First-principles data

A neutral Cu-site vacancy (VCu) (site 2 of 2) in Ir-Rh-Cu compound IrRhCu$_{6}$ [P$\bar{6}$m2, #187] (24-atom cell) was studied in GGA-PBE, where its average DOS within approximately ±0.4 eV of the Fermi level equals 0.836 states/eV per atom.

Within GGA-PBE, a neutral Pb-site vacancy (VPb) in clausthalite (PbSe) (32-atom cell, Pb-rich) is found to have a formation energy of 2.37 eV.

Within GGA-PBE, the (100) surface of Cu3Al4 [C2/m] (4.3 Å film) is found to have a mean nearest-neighbor separation of 2.584 Å, a film thickness measured between the outermost atomic centers of 3.503 Å and a minimum interatomic distance of 2.572 Å.

the Li-Lu-Pt compound LiLu$_{2}$Pt [Fm$\bar{3}$m, #225] was studied in r²SCAN, where its mean atomic volume equals 20.1 Å3/atom.

Within SevenNet-l3i5 (machine-learned potential), the neutral S self-interstitial (S$_{\mathrm{i}}$) in sodium bismuth sulfide NaBiS$_{2}$ [R$\bar{3}$m, #166] (28-atom cell, from the pure elements) is found to have a formation energy of 1.14 eV.

Within HSE06@PBE, neutral Te on the Se site (TeSe) (site 3 of 4) in WSeTe [P3m1, #156] (36-atom cell) is found to have a calculated largest E$_{g}$ near the Fermi energy of 0.992 eV and a calculated electronic gap between occupied and empty levels of 0.992 eV.

Within r²SCAN, the (100) face of Cu2Sb-type MnAlGe (3.8 Å film) (remark: doubtful) is found to have an E$_{vac}$ − E$_{F}$ of 4.37 eV.

Within optB86b-vdW, Al at a substitutional site (AlGe) (site 1 of 2) in R8 Ge (1 in 32) (remark: doubtful: it includes the strain energy of another functional's geometry) is found to have a substitutional energy of 0.06 eV.

Within GGA-PBEsol, Ti at the vanadium position (Ti$_{\mathrm{V}}$) in calcite-type VBO$_{3}$ [R$\bar{3}$c, #167] (1 in 8) is found to have an average DOS within approximately ±0.4 eV of the Fermi level of 0.429 states/eV per atom, a spin polarization ratio near the Fermi energy of 98.50 %, a net magnetic moment of the simulation cell (spin only) of 15 μB and a largest atomic spin magnetic moment of 1.983 μB.

the nickel germanide Ni$_{3}$Ge$_{2}$ [P$\bar{6}$m2, #187] was studied in DFT-LDA, where its average DOS within approximately ±0.2 eV of the Fermi level equals 0.465 states/eV per atom.

The (11-20) surface of ScCu2N2I [P-6m2] (4.8 Å film) was studied in GGA-PBEsol, where its average DOS within approximately ±0.2 eV of the Fermi level equals 0.758 states/eV per atom.

Within HSE, Y2Sc4In2CN7 [Fdd2] (far pair) (remark: doubtful: the moment doesn't fit the electron count, so bands are partly filled on this k-mesh) is found to have a calculated largest E$_{g}$ near the Fermi energy of 1.023 eV, a calculated electronic gap between occupied and empty levels of 0.000 eV, a net magnetic moment of the simulation cell (spin only) of 1 μB and a largest atomic spin magnetic moment of 0.181 μB.